DFT results

Compound; Symmetry; Functional; Voigt–Reuss–Hill shear modulus [GPa]; E_Hill [GPa]; Stiffness matrix element C11 [GPa]; Stiffness matrix element C12 [GPa]; Stiffness matrix element C13 [GPa]
SnGe₂S₃; P3m1, trigonal; LDA; 31.66; 79.51; 118.3; 28.88; 38.22